Calculated properties

Sr4Ga2SiGeN2 (Pm)
functional: HSEsol
remark: doubtful: it includes the strain energy of another functional's geometry
energy of mixing from Sr2GaGeN and Sr2GaSiN in the P21/m structure: 0.326 meV/atom